| compound | space group | system | method | calculated bandgap [eV] |
|---|---|---|---|---|
| Zn2MgBe2O5 | Cm | - | HSE06@PBE | 4.17 |
| In2Zr4BO | P-3m1 | in the Ti4In2BO lattice | DFT-r2SCAN | 0.00 |